First-principles data

antiparallel-stacked MgBr2 bilayer (interlayer sliding, AbC AcB → AbC BaC), stacking sequence read from the bottom up, capital letters denote anions by HSE06-D3(BJ) on r2SCAN+rVV10 geometries (remark: not checked against measurements) => shift in the vacuum electrostatic potential step, Δ(V_above − V_below) 8.6 mV, switchable 2D polarization (half the absolute change in out-of-plane dipole moment per unit area) 0.038 pC/m